Computed values

CrVO4 in Cc by r2SCAN -> magnetic moment per atom 0.5 μB/atom
Y$_2$CaO$_4$ in Fd-3m by PBE -> formation energy per atom -3.4 eV atom⁻¹